First-principles data

## delta′-LiAl3 [Pm-3m, cubic], spin-orbit: if heavy
linear response in r2SCAN results
EPC constant λ: 0.38

## vanadium(IV) oxide [I4/m, tetragonal]
DFT (r2SCAN) results
E_form: -2.57 eV atom⁻¹
expt.: VO2 (II): formation enthalpy -721 kJ/mol (298 K)

## rubidium thallium lanthanum sulfide (RbTl2LaS3) [P21/m, monoclinic]
r2SCAN+rVV10 results
E_form: -1.41 eV atom⁻¹

## Ag1 As1 Ba2 Te1 [P63/mmc, hexagonal], temperature: 300, bands: hse06, carriers: holes, doping: 19
strained cells' levels (r2SCAN, without spin-orbit coupling) results
valence-band deformation potential: 2.7 eV